InP3 (space group R-3m); LAK (remark: doubtful: it includes the strain energy of another functional's geometry); energy of formation -0.14 eV per atom